HSE06 on r²SCAN geometries gives an In atom (bonded to 5 O at 2.07 to 2.39 Å) in amorphous InGaZnO4 of low density (5.53 g/cm³) (defect-free, quenched sample 5) (remark: such values missed their lab check, which had only other elements; a learned potential made the glass; the sign means little, as η is near 1) a ¹¹⁵In quadrupolar coupling constant C_Q of 200 MHz.